Calculated properties

WF<sub>6</sub> on OH/H-terminated AlN(10-10), one OH per top Al and one H per top N (intact molecule, surface coverage 1.08 nm^-2) was studied in r2SCAN+rVV10 (remark: partly dissociated, with a bond stretched by over 18%; the surface is metastable, as it has a lower form; at best metastable, as a reacted form is lower in r2SCAN+rVV10; a bond of the surface opens), where its shortest W(adsorbate)-O(surface) bond length equals 1.81 Å, its shortest F(adsorbate)-Al(surface) bond length equals 1.80 Å, its shortest hydrogen bond donated by surface O-H groups, H···F distance equals 1.56 Å and its largest W-F bond length change upon adsorption equals 0.355 Å.